Computed values

[transition-state theory on ωB97M-V//r2SCAN+rVV10] Si(100)-(2×1), with one Cl on each dimer atom, reaction Cl* + Si3H8 → H* + SiH(SiH3)2Cl, 1.18 nm² cell, gas at 10 Pa (remark: r2SCAN+rVV10 missed its lab check on sticking probabilities; with estimated vibrations): Arrhenius activation energy of the reaction from the adsorbed state at 250 °C = 1.69 eV, log10 of the rate constant from the adsorbed state in s⁻¹ at 250 °C = -5.0, log10(k_−1/s⁻¹) for the reverse step at 250 °C = -4.4, log10 γ (γ = reaction probability per collision) at 250 °C = -18.6
[transition-state theory on rev-vdW-DF2//r2SCAN+rVV10] amorphous InGaZnO4 with 6.9 OH per nm², methoxo(methyl)bis(methylcyclopentadienyl)hafnium adsorbed, 1.16 nm² cell, gas at 10 Pa (remark: not checked against measurements; one patch of a glass that a learned potential made; the slab has a lower form): lg θ_eq for molecular adsorption at 250 °C, with no reactions considered = -6.4
[optB88-vdW//r2SCAN+rVV10] bare Ru(0001), reaction [C4H9S]* + Al(iBu)3 → iBu* + [C4H9S]Al(iBu)2 (Al(iBu)3 = triisobutylaluminium) at a full inhibitor layer of butanethiol (bound by BuSH → C4H9S* + ½ H2; 5.7 per nm²), less one molecule per cell,, 1.57 nm² cell (remark: not checked against measurements; a higher saddle may lie on the way; an inhibitor lifts off the surface, over an unknown barrier; an unconfirmed saddle): transition-state energy relative to the separated reactants = 0.99 eV, E_TS − E_IS, with the adsorbed state as initial state (IS) = 2.15 eV
[optB88-vdW//r2SCAN+rVV10] bare (110) face of tungsten, bis(acetylacetonato)dioxomolybdenum adsorbed on a full inhibitor layer of butanethiol (bound by BuSH → C4H9S* + ½ H2; 6.1 per nm²), surface cell area 1.48 nm² (remark: not checked against measurements): molecular E_ads, negative for exothermic adsorption = -0.89 eV
[r2SCAN+rVV10] bare (100) face of TiN, reaction [CH3O3S]* + MoCl5 → Cl* + [CH3O3S]MoCl4* at a full inhibitor layer of methanesulfonic acid (bound by MeSO3H → CH3SO3* + ½ H2; 5.6 per nm²), surface cell area 1.78 nm² (remark: not checked against measurements; from a constrained structure, not a true saddle): transition-state energy relative to the separated reactants = 3.34 eV
[ωB97M-V//r2SCAN+rVV10] (2×1)-reconstructed Si₀.₅Ge₀.₅(100) with each dimer atom capped by one H, reaction GeCl4 → GeCl3* + Cl*, surface cell area 1.22 nm² (remark: not checked against measurements; one random arrangement of the alloy; other bonds change too): reaction energy from the separated reactants to the adsorbed products = -0.80 eV
[optB88-vdW//r2SCAN+rVV10] amorphous SiO2 with 4.1 OH per nm², reaction O-H* + Mo(MeCp)(CO)2(NO) → O-Mo(CO)2(NO)* + MeCpH (Mo(MeCp)(CO)2(NO) = dicarbonyl(methylcyclopentadienyl)(nitrosyl)molybdenum) at a full inhibitor layer of acetic acid (bound by AcOH + OH* → C2H3O2* + H2O; 3.4 per nm²), less one molecule per cell,, 1.45 nm² cell (remark: not checked against measurements; one patch of a glass that a learned potential made; the slab has a lower form): reaction energy from the separated reactants to the adsorbed products = -0.61 eV, reaction energy between isolated reactants and isolated products = 0.07 eV
[transition-state theory on rev-vdW-DF2//r2SCAN+rVV10] OH-terminated monoclinic HfO₂(-111) (2.3 terminal and 2.3 bridging OH nm⁻²), reaction Hf(NMe2)4 → Hf(NMe2)3* + NMe2* (Hf(NMe2)4 = tetrakis(dimethylamido)hafnium) at a full inhibitor layer of aniline (bound by aniline + OH* → C6H6N* + H2O; 4.6 per nm²), at a gas pressure of 10 Pa, in a 1.31 nm² simulation cell (remark: not checked against measurements; from a constrained structure, not a true saddle; the inhibitors move aside, over an unknown barrier; with estimated vibrations): log10 of the rate constant from the adsorbed state in s⁻¹ at 250 °C = -112.0
[transition-state theory on optB88-vdW//r2SCAN+rVV10] bare (111) face of copper, reaction [C2H5S]* + HfCl4 → Cl* + [C2H5S]HfCl3 at a full inhibitor layer of diethyl disulfide (bound by Et2S2 → 2 C2H5S*; 2.7 per nm²), at a gas pressure of 10 Pa, in a 1.48 nm² simulation cell (remark: not checked against measurements; from a constrained structure, not a true saddle; the products lie above the transition state; the separated products may be too high; the top may be a constrained point on the way into the layer; with estimated vibrations): log10(r_net / s⁻¹) per site at 150 °C, competing reactions neglected = -2.8, log10(r_net / s⁻¹) per site at 250 °C, competing reactions neglected = -1.1, log10(r_net / s⁻¹) per site at 350 °C, competing reactions neglected = 0.0
[r2SCAN+rVV10] bare (001) face of TiSi₂ in the C54 structure (Strukturbericht notation), reaction Ru(EtCp)(dmpd) → Ru(EtCp)* + dmpd* (Ru(EtCp)(dmpd) = (2,4-dimethylpentadienyl)(ethylcyclopentadienyl)ruthenium), surface cell area 1.57 nm² (remark: this method missed its lab check on barriers; a higher saddle may lie on the way; the adsorbed molecule has a nearly broken bond; the saddle may be that of another motion; the slab has a lower form): E_TS − E_IS, with the adsorbed state as initial state (IS) = 0.73 eV
[transition-state theory on optB88-vdW//r2SCAN+rVV10] amorphous MoO3 with 4.1 OH per nm² (a model of molybdenum's native oxide), carrying the product of O-H* + MoO2(acac)2 → O-MoO2(acac)* + Hacac, H2 adsorbed, 1.46 nm² cell (remark: not checked against measurements; one patch of a glass that a learned potential made; the precursor's own reaction is doubtful): activation energy for molecular desorption from the Arrhenius equation at 250 °C = 0.03 eV, log10(k_des/s⁻¹) for molecular desorption at 150 °C = 11.9, log10(k_des/s⁻¹) for molecular desorption at 250 °C = 12.0, log10(k_des/s⁻¹) for molecular desorption at 350 °C = 12.0, log10(k_des/s⁻¹) for molecular desorption at 450 °C = 12.0
[transition-state theory on rev-vdW-DF2//r2SCAN+rVV10] bare (110) face of molybdenum, reaction [C2H5O]* + Ru(tmm)(CO)3 → [C2H5O]Ru(tmm)(CO)2* + CO (Ru(tmm)(CO)3 = tricarbonyl(trimethylenemethane)ruthenium) at a full inhibitor layer of ethanol (bound by EtOH → C2H5O* + ½ H2; 5.9 per nm²), less one molecule per cell,, at a gas pressure of 10 Pa, in a 1.54 nm² simulation cell (remark: not checked against measurements; a lower path may exist; from a constrained structure, not a true saddle; the reference layer relaxed to a lower form; the top may be a constrained point on the way into the layer; with estimated vibrations): Arrhenius activation energy of the reaction from the adsorbed state at 250 °C = 0.88 eV, log10 of the rate constant from the adsorbed state in s⁻¹ at 250 °C = 5.0, log10 γ (γ = reaction probability per collision) at 250 °C = -11.7
[rev-vdW-DF2//r2SCAN+rVV10] bare (111) face of rhodium, reaction MoO2Cl2 → MoO2Cl* + Cl*, surface cell area 0.99 nm² (remark: not checked against measurements; its electronic state is in doubt; r2SCAN+rVV10's magnetism here may be an artefact): E(adsorbed products) − E(separated reactants), with the surface annealed = -2.60 eV
[transition-state theory on rev-vdW-DF2//r2SCAN+rVV10] amorphous Al₂O₃ with 7.2×10¹⁴ OH/cm², reaction O-H* + SiMe3(NMe2) → O-SiMe3* + HNMe2 (SiMe3(NMe2) = (dimethylamino)trimethylsilane), at a gas pressure of 10 Pa, in a 1.11 nm² simulation cell (remark: this method missed its lab check on sticking probabilities; one patch of a glass that a learned potential made; the saddle may be that of another motion; the slab has a lower form): log10(k_−1/s⁻¹) for the reverse step at 250 °C = -2.5
[transition-state theory on rev-vdW-DF2//r2SCAN+rVV10] (0001) surface of β-Si₃N₄ bearing 6.0 chlorine atoms and 6.0 NH groups per square nanometer, tricarbonyl(2,3-dimethylbutadiene)ruthenium adsorbed, at a gas pressure of 10 Pa, in a 1.50 nm² simulation cell (remark: not checked against measurements): lg θ_eq for molecular adsorption at 250 °C, with no reactions considered = -10.8
[r2SCAN+rVV10] hydroxylated m-ZrO₂(-111) with 4.5 bridging OH/nm², tetrakis(dimethylamido)zirconium adsorbed on a full inhibitor layer of butanethiol (bound by BuSH + OH* → C4H9S* + H2O; 3.0 per nm²), less one molecule per cell,, surface cell area 1.33 nm² (remark: it binds more strongly between the inhibitors): nearest-neighbour distance from the molecule's N to surface Zr = 2.45 Å, nearest-neighbor distance from the molecule's Zr to inhibitor S = 2.64 Å, height of the precursor's Zr relative to the undisturbed layer's topmost non-H atom = -1.7 Å, net Bader charge of the adsorbed molecule = 0.02 e
[rev-vdW-DF2//r2SCAN+rVV10] bare cubic TaN(100), distorted, reaction HfCpCl3 → Hf(C5H5)Cl2* + Cl* (HfCpCl3 = trichloro(cyclopentadienyl)hafnium), 1.54 nm² cell (remark: r2SCAN+rVV10 missed its lab check on barriers; a structure isn't fully relaxed; its electronic state is in doubt; the ideal slab's distortion is peculiar to this cell): E_TS − E_IS, with the adsorbed state as initial state (IS) = 0.96 eV, transition-state energy relative to the separated reactants = -2.17 eV
[transition-state theory on optB88-vdW//r2SCAN+rVV10] wurtzite CoO(0001) with 5.7 bridging OH per nm² (a model of cobalt's native oxide), reaction C4H9O3P* + H* → C4H10 + O3P* at a full inhibitor layer of butylphosphonic acid (bound by BuPO3H2 → PC4H10O3* + H*; 2.8 per nm²), 1.40 nm² cell (remark: r2SCAN+rVV10 missed its lab check on layers' densities and losses; other bonds change too; this method nearly closes the oxide's gap): E_a(forward, 250 °C) in the Arrhenius rate law = 2.74 eV, 250 °C rate constant in the forward direction, as log10(k/s⁻¹) = -12.5
[r2SCAN+rVV10] bare Pt(111), reaction MoCl5 → MoCl4* + Cl* at a full inhibitor layer of butylphosphonic acid (bound by BuPO3H2 → PC4H10O3* + ½ H2; 4.8 per nm²), less one molecule per cell,, 1.67 nm² cell (remark: not checked against measurements; the reference layer relaxed to a lower form): transition-state energy relative to the separated reactants = -1.42 eV, E_TS − E_IS, with the adsorbed state as initial state (IS) = 0.63 eV, inhibitor-induced shift in transition-state energy (inhibited minus uninhibited surface, each at its best site) = 1.68 eV, reaction energy from the separated reactants to the adsorbed products = -2.26 eV
[transition-state theory on optB88-vdW//r2SCAN+rVV10] AlN(0001), with NH2 on three in four of the top Al atoms and NH3 on the rest, carrying the product of N-H* + Mo(NMe2)4 → N-Mo(NMe2)3* + HNMe2, reaction Mo(NMe2)3* + H2 → MoH(NMe2)2* + HNMe2, at a gas pressure of 10 Pa, in a 1.00 nm² simulation cell (remark: not checked against measurements; the polar slab has an unscreened field; the precursor's own reaction is doubtful; the reference surface relaxed to a lower form): log10(k_−1/s⁻¹) for the reverse step at 250 °C = 9.2
[r2SCAN+rVV10] bare (0001) face of cobalt, dicarbonyl(cyclopentadienyl)cobalt adsorbed on a full inhibitor layer of aniline (bound by aniline → C6H6N* + ½ H2; 2.0 per nm²), surface cell area 1.47 nm² (remark: the inhibitors move aside, over an unknown barrier): nearest-neighbor distance from the molecule's Co to inhibitor H = 2.75 Å, height of the precursor's Co relative to the undisturbed layer's topmost non-H atom = 2.8 Å, net Bader charge of the adsorbed molecule = 0.00 e
[r2SCAN+rVV10] model Ru native oxide: disordered RuO₂ overlayer on Ru(0001), 3.8 OH per nm², reaction RuCpEt(CO)2 → C9H9O2Ru* + H* (by C-H scission; RuCpEt(CO)2 = dicarbonyl(cyclopentadienyl)(ethyl)ruthenium), surface cell area 1.57 nm² (remark: one patch of a glass that a learned potential made): d_TS(H–O) of the bond formed in the reaction = 1.26 Å, d_TS(C–H) of the bond cleaved in the reaction = 1.31 Å, TS imaginary frequency (lower bound) = 1223 cm^-1, zero-point vibrational energy (ZPVE) correction to the transition-state energy vs separated reactants = -0.15 eV
[rev-vdW-DF2//r2SCAN+rVV10] OH/4H-SiC(0001) (one OH on every first-layer Si), reaction Mo(PhEt)2 → Mo(PhEt)* + PhEt (Mo(PhEt)2 = bis(ethylbenzene)molybdenum), surface cell area 0.98 nm² (remark: not checked against measurements; on the hexagonally stacked one of this polytype's two terraces; the path was followed in a higher electronic state): reaction energy from the separated reactants to the adsorbed products = 0.59 eV, energy required to desorb the gaseous product = 0.61 eV